DFT results

formula	case	method	remark	theoretical average majority-spin Pb s-level energy in the gap above the valence-band edge [eV]	theoretical minimum energy of the majority-spin Pb s impurity band in the band gap, measured from the valence-band edge [eV]	theoretical E_top of the majority-spin Pb s gap level − E_VBM [eV]	fractional occupation of the majority-spin Pb s level within the gap [%]	on-site Pb contribution to the majority-channel Pb s state in the forbidden gap [%]
GaAs (F-43m) with a substitutional lead concentration of 1.4×10²¹ cm⁻³ (6.25% of the gallium sublattice)	periodic charge-neutral doping, pristine r2SCAN lattice constants, SOC not included	TASK on r2SCAN geometries	not checked against measurements; its carriers are neither clearly free nor bound	1.25	0.88	1.38	91	27